Computed values

the reaction Ru(C6H6)(chd)* → Ru(cyclo[CH2CHCHCHCHCH])(C6H6)* + H* on Al-terminated RuAl(100) (chd: 1,3-cyclohexadiene) was studied in rev-vdW-DF2 (remark: this method puts whole depositions too far uphill), where its Δ_rE for separately adsorbed species equals -1.12 eV.